[PBE] Pb5SnS3Se3 (P1), point defect P_S (next to 5 Pb and 1 Sn), 1 in every 6 substituted (remark: doubtful: it includes the strain energy of another functional's geometry): substitution energy = 1.65 eV
[PBE] NaMo3Se3 (P63/m), point defect Sr_Na, 1 in every 4 substituted: substitution energy = -1.01 eV
[r2SCAN] Ru3CoNi4 (P2/m), point defect Cu_Ni (next to 4 Ni and 8 Ru), 1 in every 16 substituted (remark: doubtful: it includes the strain energy of another functional's geometry): substitution energy = 0.35 eV
[PET-OMat-S+D3(BJ) (machine-learned potential)] ordered W0.5Mo0.5SSe (P-6m2), point defect Nb_W, 1 in every 4 substituted: substitution energy = -0.80 eV
[PBE] ordered Ba0.5Sr0.5O (P4/mmm), point defect Cs_Ba, 1 in every 8 substituted: substitution energy = 4.05 eV
[MACE-MPA-0 (machine-learned potential)] ordered W0.75Mo0.25Si2 (P2/m), point defect Ge_Si (site 4 of 4), 1 in every 16 substituted: substitution energy = 0.72 eV
[PET-OMat-S (machine-learned potential)] CsTlClBr (P4mm), point defect Cd_Tl, 1 in every 8 substituted: substitution energy = 1.33 eV
[PBE] zinc-blende GaP, point defect Si_P, 1 in every 16 substituted: substitution energy = 1.71 eV
[PBE+D4] In3GaTe2Se2 (P3m1), Br substituting for Se (next to 3 Ga), 1 in 8 (remark: doubtful: it includes the strain energy of another functional's geometry): substitution energy = 0.22 eV
[PBE] rhombohedral Al4C3, point defect N_C (5-fold site), 1 in every 12 substituted (remark: doubtful): substitution energy = -1.34 eV
[r2SCAN] SiC (P3m1), point defect Bi_Si (site 3 of 5), 1 in every 20 substituted (remark: doubtful): substitution energy = 6.90 eV
[PW91] Al6P2AsSb3 (Pmm2), point defect Cd_Al (site 5 of 6), 1 in every 24 substituted (remark: doubtful: it includes the strain energy of another functional's geometry): substitution energy = 0.82 eV
[MACE-MPA-0 (machine-learned potential)] wurtzite GaN (P63mc), Mn substituting for Ga, 1 in 18: substitution energy = 1.36 eV
[PET-OMat-S (machine-learned potential)] CoPtSi2 (Pmc21), point defect Cu_Co, 1 in every 8 substituted: substitution energy = 1.35 eV
[PBE] Pd4GeSi (P-6), Zn substituting for Ge (site 3 of 3), 1 in 6: substitution energy = 0.36 eV
[PET-OMat-S (machine-learned potential)] W3GeSi5 (Fmm2), point defect In_Si (next to 3 Ge, 2 Si and 5 W), 1 in every 15 substituted: substitution energy = 2.32 eV
[PBEsol] Ti5Si3C (P63/mcm), vanadium at the titanium position (8-fold site), 1 in every 20 substituted: substitution energy = 0.00 eV
[r2SCAN] Ni2AuAlSb2 (R3m), point defect Pb_Sb (4-fold site), 1 in every 8 substituted (remark: doubtful: it includes the strain energy of another functional's geometry): substitution energy = 0.76 eV
[PBE] ordered KTa0.5Nb0.5O3 (R3m), point defect Ti_Nb, 1 in every 4 substituted: substitution energy = 1.52 eV
[PET-MAD-S 1.6+D3(BJ) (machine-learned potential)] ordered Ta0.25Nb0.75Sb (Cm), point defect Zr_Nb (site 2 of 4), 1 in every 12 substituted: substitution energy = -1.15 eV
[r2SCAN] wurtzite InP, point defect Ge_In, 1 in every 18 substituted (remark: doubtful): substitution energy = 1.51 eV
[r2SCAN] GaAl2Sb3 (P3m1), point defect Cd_Al (site 1 of 2), 1 in every 8 substituted: substitution energy = 0.84 eV
[SevenNet-l3i5 (machine-learned potential)] Si-I, point defect Bi_Si, 1 in every 32 substituted: substitution energy = 1.77 eV
[PET-OMat-S (machine-learned potential)] Al4P3As (Amm2), C substituting for As, under -1.2% of biaxial strain in the (001) plane, 1 in 4: substitution energy = 1.39 eV
[PBEsol] Sr3Sn2O7 (Cmcm), point defect Nb_Sn, 1 in every 4 substituted: substitution energy = -2.60 eV
[PBE] Ga4AlB3N8 (Pmm2), point defect Si_Ga (site 2 of 3), 1 in every 8 substituted: substitution energy = 0.18 eV
[PBE] Hf2TaWC3 (R3m), Zr substituting for Ta, 1 in 4: substitution energy = -0.29 eV
[PBE] Li2Mg3As2S (P4/mmm), point defect Sb_As, 1 in every 8 substituted: substitution energy = 0.55 eV
[PBEsol] SnSi2 (P3m1), Mg substituting for Si (site 6 of 8), 1 in 32 (remark: doubtful): substitution energy = 0.98 eV
[r2SCAN] B20 RhGe (P213), point defect Sb_Ge, 1 in every 16 substituted: substitution energy = 0.68 eV
[PBEsol] NbV2MoO6 (R3), point defect Zr_Nb, 1 in every 4 substituted (remark: doubtful): substitution energy = -1.74 eV
[PET-MAD-S 1.6+D3(BJ) (machine-learned potential)] HfSe2 (P-3m1), point defect Br_Se, biaxial ε_∥ = -3% on (0001), doping level 1/18: substitution energy = -0.55 eV